Calculated properties

[rev-vdW-DF2] elementary step CH3NH* + * → CH3* + NH* on Cu(111): breaking C-N bond distance at the TS = 2.09 Å, absolute value of the transition-state imaginary frequency, frozen slab = 414 cm^-1, q_ads(TS), net Bader charge = -0.57 e, zero-point energy contribution to the forward activation barrier = -0.11 eV